Co1 Fe3 Zr2 (R-3m, No. 166) / r2SCAN / permittivity at 633 nm (ε1) -0.82 / permittivity at 633 nm (ε2) 26
La2NiO4 (I4/mmm) / r2SCAN+U / mean Bader basin volume (La) 18.1 Å³ / mean Bader basin volume (Ni) 7.9 Å³ / mean Bader basin volume (O) 12.6 Å³
Ga1 La3 Ni8 (R3m, No. 160) / r2SCAN / field gradient Vzz (Ga) -2.99 ×10²¹ V/m² / field gradient's asymmetry (Ga) 0.00 / quadrupole coupling size (Ga) 12.4 MHz / highest NQR line (Ga) 6.19 MHz
C1 Pu3 Sn1 (Pm-3m, No. 221) / r2SCAN / band centre from the Fermi level (filled shells, Sn 5p) -2.00 eV / electrons per atom (filled shells, C 2p) 2.9 / band centre from the Fermi level (filled shells, C 2p) -2.66 eV
LaY2Pt2AgIn3 (Amm2) / r2SCAN / nearest neighbours (Ag–In) 2.79 Å / nearest neighbours (Pt–In) 2.84 Å / nearest neighbours (Y–Pt) 3.03 Å / nearest neighbours (La–Pt) 3.08 Å
Ga1 In2 Ru2 (P4/mbm, No. 127) / r2SCAN / wavelength (dip in reflectance) 440 nm / reflectance (dip in reflectance) 35 %
Al1 Cl5 Pb1 (C2/c, No. 15) / r2SCAN+rVV10 / energy above hull 89 meV/atom / cohesive energy 3.52 eV/atom / density 3.08 g/cm³ / formation energy with spin-orbit coupling -1.556 eV/atom
Ag1 Au1 Sn4 (P2/m, No. 10) / r2SCAN / states at the Fermi level 0.43 per eV per atom
As1 Ir1 La4 S2 (P2/m, No. 10) / r2SCAN+rVV10 / states at the Fermi level per eV per atom of its element (La 5d) 1.07 / states at the Fermi level per eV per atom of its element (La 4f) 0.094 / states at the Fermi level per eV per atom of its element (Ir 5d) 0.28 / states at the Fermi level per eV per atom of its element (As 4s) 0.001 / states at the Fermi level per eV per atom of its element (As 4p) 0.11 / states at the Fermi level per eV per atom of its element (S 3p) 0.060
Cs1 Cu1 La2 Se4 (Cmcm, No. 63) / r2SCAN+rVV10 / shear modulus 23.1 GPa / Young's modulus 59.2 GPa / Poisson ratio 0.28 / density 5.48 g/cm³ / hydrostatic bulk modulus 45.6 GPa / universal anisotropy index 0.41
Ge1 Si1 V1 (P3_212, No. 153) / r2SCAN / volume 13.4 Å³/atom
La8AsP3S4 (R-3m) / r2SCAN+rVV10 / mean Bader charge (La) 1.65 e / mean Bader charge (As) -1.75 e / mean Bader charge (P) -1.83 e / mean Bader charge (S) -1.49 e